Within DFT-PBEsol, a Mo dopant on a Zr site (Mo_Zr) in Al4Zr2C5 (R-3m) (1 in 6) is found to have a D(E) averaged from about 0.4 eV below to about 0.4 eV above E_F of 0.205 states/eV per atom. Al substituting for Sn in La3Ag4Sn2Ge2 (C2/m) (1 in 6) was studied in DFT-PBEsol, where its D(E) averaged from about 0.4 eV below to about 0.4 eV above E_F equals 0.354 states/eV per atom. Within DFT-PBEsol, ZrZn (Pm-3m) is found to have a D(E) averaged from about 0.4 eV below to about 0.4 eV above E_F of 0.513 states/eV per atom. A neutral vacant Si site (Va_Si) in Cr5MnSi2 (P-4m2) (32-atom cell) was studied in DFT-HSE06, where its D(E) averaged from about 0.4 eV below to about 0.4 eV above E_F equals 0.524 states/eV per atom.